DFT results

monoclinic ordered GeTe0.5Se0.5 [Pm] / derived from HSE06, and from the study of doping limits (r²SCAN+rVV10, against HSE06's band edges) / separation of the n-type and p-type Fermi-level pinning energies 0.50 eV
KMgSb [P4/nmm] / derived from HSE06, and from the study of doping limits (r²SCAN+rVV10, against HSE06's band edges) / separation of the n-type and p-type Fermi-level pinning energies 2.64 eV
Sr4PI5 [C2/m] / derived from HSE06, and from the study of doping limits (r²SCAN+rVV10, against HSE06's band edges) / separation of the n-type and p-type Fermi-level pinning energies 2.91 eV
tetragonal Ag2InGaSe4 [I-4] / derived from HSE06+D3, and from the study of doping limits (r²SCAN, against HSE06's band edges) / separation of the n-type and p-type Fermi-level pinning energies 1.32 eV
orthorhombic ZnInAsTe [Pmn2_1] / derived from HSE06, and from the study of doping limits (r²SCAN+rVV10, against HSE06's band edges) / separation of the n-type and p-type Fermi-level pinning energies 1.10 eV
tetragonal ordered Hg0.25Zn0.75S [I-42m] / derived from HSE06, and from the study of doping limits (r²SCAN+rVV10, against HSE06's band edges) / separation of the n-type and p-type Fermi-level pinning energies 2.34 eV
monoclinic AgZnGaSe3 [Cm] / derived from HSE06, and from the study of doping limits (r²SCAN+rVV10, against HSE06's band edges) / separation of the n-type and p-type Fermi-level pinning energies 0.87 eV
tetragonal Zn2HfO4 [P4_122] / derived from HSE06, and from the study of doping limits (r²SCAN, against HSE06's band edges) / separation of the n-type and p-type Fermi-level pinning energies 2.02 eV
CuAu-ordered GaAs0.5P0.5 / derived from HSE06, and from the study of doping limits (r²SCAN+rVV10, against HSE06's band edges) / separation of the n-type and p-type Fermi-level pinning energies 2.73 eV
Tm2MgSe4 spinel / derived from HSE06, and from the study of doping limits (r²SCAN+rVV10, against HSE06's band edges) / separation of the n-type and p-type Fermi-level pinning energies 2.60 eV
chalcopyrite BeSiAs2 / derived from HSE06, and from the study of doping limits (r²SCAN, against HSE06's band edges) / separation of the n-type and p-type Fermi-level pinning energies 1.84 eV